compound & symmetry & system & method & remark & highest zone-center phonon frequency [cm-1] \\
\hline
In2CH2 & I-4m2 & in the unit cell of Y2CH2 & r²SCAN & without LO-TO splitting & 788 \\
LaScO3 (lanthanum scandate) & P3m1 & - & GGA-PBEsol & without LO-TO splitting & 577 \\
YSc2N3 & P-3m1 & +2% uniaxial strain parallel to [0001] & PET-OMat-S+D3(BJ) (machine-learned potential) & without LO-TO splitting & 616 \\
AlN (aluminum nitride) & - & 2D slab & PET-OMat-S (machine-learned potential) & without LO-TO splitting & 858 \\